Calculated properties

| crystal | functional | remark | G_ads (harmonic), 10 Pa, 200 °C [eV] | G_ads (harmonic), 10 Pa, 300 °C [eV] | G_ads (harmonic), 10 Pa, 400 °C [eV] |
|---|---|---|---|---|---|
| Mo(C6H6)2_ads on molybdenum (321) | RPBE//rev-vdW-DF2 | the same calculation in rev-vdW-DF2 missed its lab check on binding energies | -0.96 | -0.70 | -0.44 |